Calculated properties

Crystal	Symmetry	Theory	Remark	Result
La$_{2}$Fe$_{2}$O$_{7}$	No. 227	r2SCAN+U	-	Pugh ratio (K/G) 3.80; v$_{t}$ 2.70 km s⁻¹; Debye sound velocity v$_{D}$ 3.05 km s⁻¹; Debye temp. 389 K
MgNiRhIn	No. 216	r²SCAN	-	Pugh ratio (K/G) 3.14
MnSbO4	I41md	r2SCAN+U	-	Pugh ratio (K/G) 2.42; longitudinal acoustic velocity 7.20 km s⁻¹; v$_{t}$ 3.72 km s⁻¹; Debye sound velocity v$_{D}$ 4.16 km s⁻¹; Debye temp. 557 K; minimum lattice thermal conductivity 1.6 W/mK
Y$_{2}$Ir$_{4}$GaSn$_{3}$	No. 115	r²SCAN	-	Pugh ratio (K/G) 10.6; v$_{t}$ 1.11 km s⁻¹; Debye sound velocity v$_{D}$ 1.27 km s⁻¹; Debye temp. 138 K
AgMnSnSe$_{4}$	No. 74	r²SCAN	-	Pugh ratio (K/G) 4.93
Sr$_{2}$Ag$_{3}$In$_{4}$Sn	No. 115	r²SCAN	-	Pugh ratio (K/G) 3.81
Ca$_{2}$GeN	No. 63	r²SCAN	metallic, and in good metals electrons carry most of the heat	Pugh ratio (K/G) 2.35; longitudinal acoustic velocity 5.13 km s⁻¹; v$_{t}$ 2.67 km s⁻¹; Debye sound velocity v$_{D}$ 2.99 km s⁻¹; Debye temp. 330 K; minimum lattice thermal conductivity 0.80 W/mK
Ba$_{8}$IrAgAu$_{2}$	No. 10	r²SCAN	-	Pugh ratio (K/G) 2.34
MnCo$_{2}$ZnC	No. 123	r²SCAN	-	Pugh ratio (K/G) 2.14
BaAuZnGe$_{2}$	No. 119	r²SCAN	-	Pugh ratio (K/G) 2.84; v$_{t}$ 1.70 km s⁻¹; Debye sound velocity v$_{D}$ 1.90 km s⁻¹; Debye temp. 202 K
SrRhPdSb2	P4/nmm	r²SCAN	-	Pugh ratio (K/G) 3.33; v$_{t}$ 1.86 km s⁻¹; Debye sound velocity v$_{D}$ 2.10 km s⁻¹; Debye temp. 220 K
V$_{6}$WFe	No. 38	r²SCAN	-	Pugh ratio (K/G) 2.66
Y2CoFeO6	C2/m	r2SCAN+U	-	Pugh ratio (K/G) 2.64; longitudinal acoustic velocity 6.86 km s⁻¹; v$_{t}$ 3.44 km s⁻¹; Debye sound velocity v$_{D}$ 3.86 km s⁻¹; Debye temp. 520 K; minimum lattice thermal conductivity 1.6 W/mK